Simulation summary

compound  system  method  remark  harmonic wavenumber [cm-1]
α-cristobalite SiO2(101) surface with 4.9 single silanol groups per nm²  band of the Si-O stretch of O bonded to Hf and Si (mixed with the Hf-O stretch of O bonded to Hf and Si; one mode per cell) at the reacting site before the step Hf-O-H* + Hf(NMe2)4 → Hf-O-Hf(NMe2)3* + HNMe2 (earlier: HfCl4 binds at O-H and loses Cl as HCl, then H2O replaces the grafted group's Cl with OH, releasing HCl (three times)), 1.6 nm² cell  rev-vdW-DF2  such values missed their lab check in r2SCAN+rVV10  1019